Simulation summary

rev-vdW-DF2 run on Dy(OH)2Cl (P2_1/m) (remark: 4f moments left out) finished: net magnetization = 0.00 μB/atom
r²SCAN, from the optical spectrum run on LiSn intermetallic (P4/mmm) finished: Drude plasma frequency = 8.77 eV
r2SCAN run on AgPbSeBr (P3m1) finished: net magnetization = 0.00 μB/atom
r²SCAN's bands with HSE06's correction to the gap (with spin-orbit coupling) run on thallium niobium sulfide (Tl3NbS4) (I-43m), temperature: 600, doping: 21 finished: computed band gap (+) or band overlap (−) with spin–orbit coupling = 2.71 eV
PBE run on Ti7Ru4Cu4 (I4/mmm) finished: mass density = 7.67 g/cc, energy above the convex hull of competing phases = 4 meV per atom, energy of cohesion = 5.67 eV per atom, density of states at the Fermi energy = 0.44 per eV per atom
a fit to the RPA's screening (on r²SCAN's bands) run on Cs2CdH4 (I4/mmm) finished: range-separation parameter μ = 1.18 Å⁻¹
r2SCAN run on lithium beryllium phosphide (LiBeP) (P4/nmm), temperature: 600, doping: 20 finished: PF(best axis)/PF(polycrystal) for hole doping = 1.36
HSE06 run on Li2CuAs (F-43m) finished: computed smallest direct gap = 1.51 eV
PBE run on lithium tin antimonide (LiSnSb) (F-43m) finished: mass density = 5.57 g/cc, energy above the convex hull of competing phases = 72 meV per atom, energy of cohesion = 2.71 eV per atom, density of states at the Fermi energy = 0.06 per eV per atom
r2SCAN run on Ti6NbMo intermetallic (R-3m) (remark: the magnetic order is undecided) finished: highest magnetic moment on any atom = 0.82 μ_B, saturation magnetization = 0.00 T, abs(P(EF)) = 0.0 %
AMSET without the carriers' screening of phonons (r²SCAN's bands fitted to HSE06's, with spin-orbit coupling) run on thorium(IV) phosphide (I-43d) finished: S (AMSET, ne = 10¹⁹ cm⁻³, T = 600 K) = -282 μV K⁻¹, electrical conductivity at an electron concentration of 10¹⁹ cm⁻³ and 600 K (AMSET) = 163 S/cm, electron POP scattering rate at 600 K (undoped crystal) = 44.9 per ps, fraction of electron scattering due to polar phonons in the pure crystal at 600 K = 97 %
r²SCAN+U, averaged at 300 K run on monoclinic lanthanum nickel manganite finished: direction-averaged hole mass = 1.02 m0
r2SCAN run on CaIn2N2 (P63/mmc) finished: m*e along the lightest axis = 0.09 m0, heaviest principal electron mass = 0.18 m0, electron density-of-states effective mass = 0.14 m0, energy of the next band above the CBM at the same k-point, relative to the CBM = 1.44 eV, smallest vertical gap to the next band up among states near the conduction band edge = 1.28 eV, splitting between the spin-up and spin-down conduction band minima = 0.00 eV
r2SCAN run on strontium magnesium selenide (SrMg4Se5) (Imm2) finished: elastic shear modulus = 13 GPa, modulus of elasticity = 37 GPa
r²SCAN+rVV10 run on Bi4GaB11S24 (P1) finished: energy above the convex hull of competing phases = 42 meV per atom
r2SCAN run on CuTeS (P213) finished: volume = 20.2 A^3/atom